crystal  system  functional  remark  result
cluster of 2 molybdenum atoms on a (100)-oriented Si0.5Ge0.5 substrate whose (2×1) surface is passivated with one H per dimer atom  most stable structure found, including reactions with the surface  r2SCAN+rVV10  it reacts with the surface, and a lower structure may well be missing  minimum Mo–Mo distance within the cluster 2.21 angstrom; shortest adsorbate–H(surface) distance 1.70 angstrom; cluster net charge from Bader analysis 1.47 e; cluster net spin magnetic moment from Hirshfeld analysis 0.0 μ_B; adhesion energy relative to the free cluster frozen in its supported geometry (positive = bound) 4.59 eV
3-atom Mo cluster on CH3-terminated Si(111), with one CH3 per top-layer Si atom  energetically preferred 3D or upright adsorption geometry  r2SCAN+rVV10  -  minimum Mo–Mo distance within the cluster 2.10 angstrom; shortest adsorbate–H(surface) distance 2.23 angstrom; cluster net charge from Bader analysis 0.19 e; cluster net spin magnetic moment from Hirshfeld analysis 1.7 μ_B; adhesion energy relative to the free cluster frozen in its supported geometry (positive = bound) 0.79 eV
2-atom molybdenum cluster adsorbed on the α-cristobalite SiO2(101) surface bearing 2.4 trimethylsiloxy and 2.4 OH groups per nm²  lowest-energy flat-lying configuration  r2SCAN+rVV10  an atom lies within the surface  minimum Mo–Mo distance within the cluster 2.02 angstrom; shortest adsorbate–O(surface) distance 2.51 angstrom; cluster net charge from Bader analysis 0.22 e; cluster net spin magnetic moment from Hirshfeld analysis 0.1 μ_B; adhesion energy relative to the free cluster frozen in its supported geometry (positive = bound) 0.81 eV
molybdenum cluster (n = 4) on a bare TiN(111) substrate with an titanium-terminated surface  lowest-energy flat-lying configuration  DFT-PBEsol  includes a change of the slab's own moment; the slab's magnetism may be an artefact  minimum Mo–Mo distance within the cluster 2.33 angstrom; shortest adsorbate–Ti(surface) distance 2.56 angstrom; cluster net charge from Bader analysis -1.94 e; cluster net spin magnetic moment from Hirshfeld analysis 0.0 μ_B; adhesion energy relative to the free cluster frozen in its supported geometry (positive = bound) 13.47 eV